Calculated properties

## rhombohedral InSbSe3 [R3m], two-dimensional (2D) nanosheet, 1 layer
DFT-HSE06 results
remark: doubtful
ionization potential: 5.59 eV

## monoclinic W2MoS4Se2 [Cm], two-dimensional (2D) nanosheet, 1 layer
rVV10 results
remark: doubtful
ionization potential: 5.91 eV

## Na2LiGaAs2 [Cmce], (110) surface, 9.2 Å film
PBE+D3 results
ionization potential: 3.87 eV

## monoclinic lead selenite [P21/m], two-dimensional (2D) nanosheet, 1 layer
DFT (LDA) results
ionization potential: 6.25 eV

## rhombohedral ordered Ga0.5Al0.5P0.25As0.75 [R3m], (11-20) surface, 9.8 Å film
DFT (LDA) results
ionization potential: 5.39 eV

## tetragonal ordered Na0.5Li0.5Cl [P4/mmm], (110) surface, 10.7 Å film
DFT-HSE06 results
ionization potential: 7.72 eV

## tetradymite-type Sb2SeTe2, two-dimensional (2D) nanosheet, 1 layer
DFT-HSE06 results
ionization potential: 5.12 eV

## scheelite-type zirconium germanate, (001) surface, 7.9 Å film
DFT-r2SCAN results
ionization potential: 7.82 eV

## BiSbTe3 [R3m], sheet, 1 layer
DFT-PBEsol results
ionization potential: 5.11 eV

## wurtzite indium nitride, (10-10) surface, 15.3 Å film
HSEsol results
ionization potential: 5.69 eV

## Mg3ZnS4 [R-3m], (11-20) surface, 7.3 Å film
PBEsol+D3 results
ionization potential: 5.10 eV

## tetragonal chromium niobate [I-4m2], (100) surface, 7.7 Å film
DFT-HSE06 results
remark: doubtful: this k-mesh is coarse for a metal
ionization potential: 6.86 eV

## monoclinic gallium(III) telluride [Cc], (010) surface, 14.2 Å film
RPBE results
ionization potential: 4.54 eV

## tetragonal Ge2CO2 [I-4m2], two-dimensional (2D) nanosheet, 1 layer
PBE+D3(BJ) results
ionization potential: 7.59 eV

## trigonal Zn3SSe2 [P3m1], (11-20) surface, 4.0 Å film
HSE06@PBE results
ionization potential: 6.69 eV

## WMoS4 [Pm], sheet, 2 layers
HSE06@PBE results
remark: doubtful
ionization potential: 5.57 eV